Simulation summary

CdGe₂Br₆ [C2/m] was studied in r2SCAN+rVV10, where its layer thickness d (between outermost atomic centres) equals 3.25 Å, its monolayer strain on release from the crystal equals 0.0 %, its centre-to-centre layer separation in the crystal equals 6.31 Å and its distance of closest approach between atoms of different layers equals 3.85 Å. Within r2SCAN+rVV10, C7H6NNaO3S2 [P212121] is found to have a layer thickness d (between outermost atomic centres) of 13.70 Å, a centre-to-centre layer separation in the crystal of 13.06 Å and a distance of closest approach between atoms of different layers of 2.30 Å. Within r2SCAN+rVV10, the gold niobium selenide AuNb₂Se₄ [P3m1] is found to have a layer thickness d (between outermost atomic centres) of 10.83 Å, a monolayer strain on release from the crystal of 0.2 %, a centre-to-centre layer separation in the crystal of 13.98 Å and a distance of closest approach between atoms of different layers of 3.72 Å. C₁₀H₈AgClN₂ [C2/c] was studied in r2SCAN+rVV10, where its layer thickness d (between outermost atomic centres) equals 5.35 Å, its centre-to-centre layer separation in the crystal equals 6.66 Å and its distance of closest approach between atoms of different layers equals 2.80 Å.